Computed values

We ran HSE06+D3(BJ) on 3R-WSe2 (remark: doubtful: it includes the strain energy of another functional's geometry) and found that its total energy per atom referenced to the 2H (trigonal prismatic) polymorph is 2.68 meV per atom.